Calculated properties

Compound & System & Method & Remark & Result \\
\hline
rhombohedral germanium telluride & Re-for-Ge substitution (ReGe) & r2SCAN+rVV10 & - & nearest-neighbour Re–Te distance, charge state -1 2.64 Å; Re dopant offset from the lattice site at q = -1 0.15 Å \\
Re-doped 2H-MoTe$_2$ monolayer (free-standing) with Re replacing Mo and a neighbouring adsorbed H atom & - & DFT-HSE06 & the same atoms are lower as another defect; such sites, shapes and spins missed their lab check & nearest-neighbour Re–Te distance in charge state -1 2.61 Å; Bader charge on Re (q = -1) 0.13 e; nearest-neighbour H–Mo distance in charge state -1 1.69 Å; height of the H atom above the outermost atomic plane (q = -1) 0.06 Å; Bader charge on H (q = -1) -0.23 e \\